DFT results

- ordered Ga0.625Al0.375P (space group Cm), neutral V_P defect (site 5 of 8), 32-atom simulation cell: GGA-PBEsol (remark: doubtful) total magnetization of the cell 0.092 μB, maximum site-projected spin moment 0.013 μB
- nickel (space group Fm-3m), Hf_Ni defect, substituted fraction x = 1/27: r²SCAN (remark: doubtful) total magnetization of the cell 16.82 μB
- tribarium silicate (space group I4/mcm), Be_Si defect, substituted fraction x = 1/4: GGA-PBEsol total magnetization of the cell 2 μB, maximum site-projected spin moment 0.253 μB
- In2Al9GeAs2Sb10 (space group P3m1), intermediate pair: GGA-PBEsol (remark: doubtful: the moment doesn't fit the electron count, so bands are partly filled on this k-mesh) total magnetization of the cell 1.298 μB, maximum site-projected spin moment 0.097 μB
- VAl4O7 (space group Cmcm), neutral V vacancy, 48-atom cell: r²SCAN total magnetization of the cell 7 μB, maximum site-projected spin moment 2.050 μB
- W3MoS5Te3 (space group Cm), neutral Mo-on-Te antisite (site 3 of 3), 24-atom cell: r²SCAN+D3(BJ)-ATM total magnetization of the cell 2 μB, maximum site-projected spin moment 1.806 μB
- HfRh3B (space group Pm-3m), neutral V_B defect, 35-atom simulation cell: r²SCAN (remark: doubtful: the moment doesn't fit the electron count, so bands are partly filled on this k-mesh) total magnetization of the cell 1.5 μB, maximum site-projected spin moment 0.095 μB
- Mg7ReP4N12 (space group P1), dopants on mutually distant sites: r²SCAN (remark: doubtful: the cell isn't fully relaxed) total magnetization of the cell 6 μB, maximum site-projected spin moment 1.540 μB, defect–defect interaction energy (negative if attractive) 0.005 eV
- MnSe (space group Pmm2), Ga substituting for Mn (7-fold site), 1 in 12: GGA-PBEsol total magnetization of the cell 4 μB, maximum site-projected spin moment 3.735 μB
- chalcopyrite ZnGeAs2 (space group I-42d), Fe substituting for Zn, 1 in 8: GGA-PBEsol total magnetization of the cell 2 μB, maximum site-projected spin moment 1.693 μB
- β-K2SO4-type barium orthosilicate, Rb_Ba defect (7-fold site), substituted fraction x = 1/8: SCAN total magnetization of the cell 0.999 μB, maximum site-projected spin moment 0.216 μB
- thallium astatide (space group Fm-3m), neutral Tl_At defect, 32-atom simulation cell: GGA-PBEsol (remark: doubtful: the moment doesn't fit the electron count, so bands are partly filled on this k-mesh) total magnetization of the cell 1 μB, maximum site-projected spin moment 0.263 μB
- CrTiHfN3 (space group P3m1), neutral V_Hf defect, 24-atom simulation cell: r²SCAN (remark: not the ground state; doubtful) total magnetization of the cell 10.78 μB
- calcium stannate (space group R-3), Ir_Sn defect, substituted fraction x = 1/8: LDA total magnetization of the cell 1 μB, maximum site-projected spin moment 0.600 μB
- ordered In0.6Al0.4P (space group Cm), neutral V_In defect (site 2 of 3), 30-atom simulation cell: r²SCAN+D3(BJ) total magnetization of the cell 3 μB, maximum site-projected spin moment 0.439 μB
- velikite (Cu2HgSnS4), Ni_Hg defect, substituted fraction x = 1/4: r²SCAN+rVV10 (remark: doubtful: the moment doesn't fit the electron count, so bands are partly filled on this k-mesh) total magnetization of the cell 1.778 μB, maximum site-projected spin moment 1.081 μB
- AlSb (space group F-43m), Mo substituting for Al, 1 in 16: SCAN0 total magnetization of the cell 1 μB, maximum site-projected spin moment 1.086 μB
- NbSe2Cl2 (space group P-1), Ti substituting for Nb, 1 in 6: r²SCAN+D3(BJ) total magnetization of the cell 1 μB, maximum site-projected spin moment 0.469 μB
- wurtzite magnesium selenide, Na_Mg defect, substituted fraction x = 1/18: r²SCAN total magnetization of the cell 1 μB, maximum site-projected spin moment 0.153 μB
- InAl2BN4 (space group P-42m), neutral Al vacancy, 64-atom cell: r²SCAN+D4 total magnetization of the cell 3 μB, maximum site-projected spin moment 0.409 μB
- TaP (space group I41md), Mn substituting for Ta, 5.56% Mn: GGA-PBEsol (remark: doubtful: the moment doesn't fit the electron count, so bands are partly filled on this k-mesh) total magnetization of the cell 1.32 μB, maximum site-projected spin moment 1.345 μB
- USAs (space group P4/nmm), neutral As_S defect, 24-atom simulation cell: HSE06 total magnetization of the cell 17.67 μB, maximum site-projected spin moment 2.352 μB
- B1 strontium oxide, Ce_Sr defect, substituted fraction x = 1/16: r²SCAN (remark: doubtful: the moment doesn't fit the electron count, so bands are partly filled on this k-mesh) total magnetization of the cell 1.777 μB, maximum site-projected spin moment 0.911 μB
- Li4Ca2MgSi2N6 (space group C2/m), Bi substituting for Si, 1 in 4: rMS-RPBEl total magnetization of the cell 1 μB, maximum site-projected spin moment 0.228 μB
- HgZnC4N4Se4 (space group P1), neutral V_C defect, 28-atom simulation cell: GGA-PBEsol (remark: doubtful: it relaxed to a cell whose proportions differ from the given one's by over 8%) total magnetization of the cell 2 μB, maximum site-projected spin moment 0.746 μB
- Sb4Te3 (space group R-3m), Cr_Sb defect (3-fold site), substituted fraction x = 1/16: GGA-PBEsol (remark: doubtful: the moment doesn't fit the electron count, so bands are partly filled on this k-mesh) total magnetization of the cell 3.368 μB, maximum site-projected spin moment 3.304 μB
- Lu2GeSiO7 (space group Cm), neutral V_Lu defect, 33-atom simulation cell: BLYP+D3 total magnetization of the cell 3 μB, maximum site-projected spin moment 0.577 μB
- CsHgAlF6 (space group P312), neutral H interstitial, 27-atom cell: LDA (remark: doubtful) total magnetization of the cell 0.000 μB, maximum site-projected spin moment 0.000 μB
- Ba3Ti2InO9 (space group P-3m1), neutral Ba_i defect, 30-atom simulation cell: HSE06 total magnetization of the cell 0.000 μB, maximum site-projected spin moment 0.000 μB
- chalcopyrite silver gallium selenide (space group I-42d), Rh_Ag defect, substituted fraction x = 1/8: LDA (remark: doubtful) total magnetization of the cell 0.327 μB, maximum site-projected spin moment 0.202 μB
- TlHgInCl6 (space group P312), neutral In_i defect, 27-atom simulation cell: AM05 total magnetization of the cell 1 μB, maximum site-projected spin moment 0.348 μB
- Sc2VAlO6 (space group R3), N substituting for O (site 2 of 2), 4.17% N: r²SCAN total magnetization of the cell 7 μB, maximum site-projected spin moment 1.575 μB